Simulation summary

rhombohedral Bi₆FO₈ (R-3) by r²SCAN => ε2^inter(3 eV) 0.81, ε2^inter(5 eV) 4.9
monoclinic Ga₄Ni₂Y₃ (C2/m) by r²SCAN => ε2^inter(3 eV) 11, ε2^inter(5 eV) 9.7
monoclinic FeNiPt (Cm) by r²SCAN => Fe 3d orbital occupancy per atom 6.5, centre of gravity of the occupied Fe 3d states with respect to the Fermi energy -3.48 eV, Ni 3d orbital occupancy per atom 8.8, centre of gravity of the occupied Ni 3d states with respect to the Fermi energy -2.10 eV, Pt 5d orbital occupancy per atom 9.1, centre of gravity of the occupied Pt 5d states with respect to the Fermi energy -3.94 eV
tetragonal Ca₃Y₅ (P4/mmm) by r²SCAN => ratio of absorption cross-section to particle volume for a small sphere suspended in water at wavelengths of 400 to 700 nm 33 μm²/μm³, ratio of absorption cross-section to particle volume for a small sphere suspended in water at wavelengths of 700 to 1350 nm 6.2 μm²/μm³
tetragonal Ba₃Lu₂O₅S (P4/mmm) by r²SCAN => magnitude of the S quadrupole coupling constant 4.82 MHz, frequency of the uppermost S NQR line 2.41 MHz
tetragonal AlTh₂ (I4/mcm) by r²SCAN => shortest Al–Al distance 2.83 Å, closest Th–Al contact distance 3.24 Å
Na2AgPSe4 (I-4) by r2SCAN+rVV10 => ΔE_hull 35 meV/atom, cohesive energy per atom 3.10 eV atom⁻¹, mass per unit volume 4.17 g/cm³
triclinic C₄H₆Cl₂N₂OV (P-1) by r2SCAN+rVV10 => EFG Vzz (V) -3.05 ×10²¹ V/m², asymmetry parameter η of the V EFG tensor 0.71, magnitude of the V quadrupole coupling constant 3.84 MHz, frequency of the uppermost V NQR line 0.779 MHz, EFG Vzz (O) -3.71 ×10²¹ V/m², asymmetry parameter η of the O EFG tensor 0.52
orthorhombic O₃ScV (Pnma) by r2SCAN+U => elastic constant C11 457 GPa, elastic constant C12 134 GPa, elastic constant C13 150 GPa, elastic constant C22 233 GPa, elastic constant C23 145 GPa, elastic constant C33 340 GPa
hexagonal CaSiZn (P6₃/mmc) by r²SCAN => ε2^inter(3 eV) 9.2, ε2^inter(5 eV) 7.8
trigonal CdF₆LiRu (P-31c) by r²SCAN => Ru atomic magnetic moment μ(Ru) 0.65 μ_B
Na4CdU3N8 (R-3m) by r²SCAN => ab-plane effective electron mass 3.2 m0, me* along c 12 m0